Computed values

Compound, Space group, System, Functional, Average volume per atom [A^3/atom]
PbGeS2, Pmc2_1, -, optB88-vdW, 24.9
Si4GeSn3, Cmm2, -0.8% biaxial strain in the (001) plane, PET-OMAD-S (machine-learned potential), 25.1